Calculated properties

Task: estimate the r²SCAN+rVV10 result for Na₂PdS₂ (sodium palladium sulfide) (space group Cmc2₁, no. 36).
Answer: net magnetic moment 0.0 μB/atom

Task: estimate the r2SCAN meta-GGA result for CF-type calcium monoaluminate.
Answer: electronic permittivity by r2SCAN 3.34

Q: What does r2SCAN meta-GGA give for the (101̄2) surface plane of Ti₂SnO₆ (titanium tin oxide) (space group P3̄1m, no. 162)?
A: The surface energy is 1.0 J/m2.

Task: estimate the GGA-PBEsol result for intermetallic Fe₁₃Ir₃ (space group P4/mmm, no. 123).
Answer: mean spin polarisation of a current that phonons alone scatter 11 %, largest spin polarisation along any direction of a current that phonons alone scatter 20 %, size of the mean spin polarisation of a current that phonons alone scatter 11 % and phonon-limited resistivity at 300 K along the best direction 14.87 μΩ cm